Sr2Rh4Sn3Sb in P-4m2
functional: rev-vdW-DF2
density of states within about 0.4 eV of the Fermi level: 0.578 states/eV per atom

Hf8C3N4 in C2/m, no. 12, Zr atom occupying a Hf lattice site (next to 1 C and 4 N), 1 out of 16
functional: r2SCAN
density of states within about 0.4 eV of the Fermi level: 0.234 states/eV per atom

Ca-In-Sn compound CaIn6Sn in P4/mmm, no. 123
functional: LDA
remark: doubtful
density of states within about 0.4 eV of the Fermi level: 0.433 states/eV per atom

Pd5SnSe in P4/mmm
functional: r2SCAN+rVV10
density of states within about 0.4 eV of the Fermi level: 0.547 states/eV per atom